Calculated properties

[r2SCAN] YScW2N6 (C2/c): W-site Vzz = 21.7 ×10²¹ V/m², asymmetry parameter of the electric field gradient at W = 0.38
[r2SCAN+rVV10] RbKMg2Bi2 (P4mm): CBM effective mass = 0.11 mₑ
[r2SCAN+U] triclinic Li5Mn3Fe2O10 (P-1): ΔE_hull = 38 meV atom⁻¹, density = 4.29 g/cc
[HSE06] monoclinic In2CrZr2S6 (C2/m): calculated minimum direct band gap = 1.02 eV
[r2SCAN] tetragonal Ca2AgZn3Sn4 (P-4m2): imaginary part of the interband dielectric function at 0.5 eV = 45, imaginary part of the interband dielectric function at 0.75 eV = 19, imaginary part of the interband dielectric function at 1 eV = 16, imaginary part of the interband dielectric function at 1.25 eV = 15, imaginary part of the interband dielectric function at 1.5 eV = 20, imaginary part of the interband dielectric function at 2 eV = 23
[r2SCAN] tetragonal YSc2InN (P4/mmm) (remark: metallic, and in good metals electrons carry most of the heat): electronic thermal conductivity κe at 300 K estimated using the Wiedemann-Franz law = 29 W m⁻¹ K⁻¹, Pugh ratio (K/G) = 1.31, longitudinal sound velocity = 6.30 km/s, transverse sound velocity = 3.87 km/s, Debye sound velocity vD = 4.28 km/s, Debye temperature (ΘD) = 475 K, theoretical minimum κL = 1.1 W m⁻¹ K⁻¹
[r2SCAN+rVV10] monoclinic Pd5RhTe12 (C2/m): palladium 4d density of states at the Fermi energy per eV per palladium atom = 0.25, rhodium 4d density of states at the Fermi energy per eV per rhodium atom = 0.25, tellurium 5s density of states at the Fermi energy per eV per tellurium atom = 0.019, tellurium 5p density of states at the Fermi energy per eV per tellurium atom = 0.42
[r2SCAN+U+rVV10] trigonal CsCrSnCl6 (P312): ΔE_hull = 82 meV atom⁻¹, density = 2.85 g/cc, ΔEf with SOC = -1.486 eV per atom
[r2SCAN] HgZnS2 (P-4m2): mn* parallel to the (001) plane = 0.12 mₑ, me* along c = 0.14 mₑ
[r2SCAN+rVV10] orthorhombic EuHgSnS4 (Ama2): ΔEf = -0.99 eV per atom
[r2SCAN] hexagonal Y2ZnC (P63/mmc): DOS at EF = 0.20 per eV per atom
[r2SCAN] orthorhombic V3Ru5 (Pbam): unscreened Drude plasma energy = 3.43 eV, lowest principal unscreened plasma frequency = 3.07 eV, energy of the lowest plasmon mode = 10.98 eV, total solar absorptance of an opaque surface = 34 %, daylight transmission at 10 nm thickness = 6 %, hyperbolic spectral bandwidth Δ(ħω) = 0.00 eV
[r2SCAN+rVV10] monoclinic Mg2HgTe3 (Cc): splitting of the top two valence bands = 0.00 eV
[r2SCAN] tetragonal Nb2Fe5GeB2 (P4/mbm): net magnetic moment μ = 0.06 μ_B/atom
[r2SCAN] trigonal Ba6Rh2Pt (P-31m): Ba-site Vzz = -7.04 ×10²¹ V/m², asymmetry parameter of the electric field gradient at Ba = 0.87, Ba quadrupolar coupling magnitude = 40.2 MHz, highest-frequency Ba NQR line = 22.5 MHz, Rh-site Vzz = -1.73 ×10²¹ V/m², asymmetry parameter of the electric field gradient at Rh = 0.00
[r2SCAN] hexagonal Th5Pb4 (P63/mcm): ρλ product along the least favorable axis = 45.7 ×10⁻¹⁶ Ω m²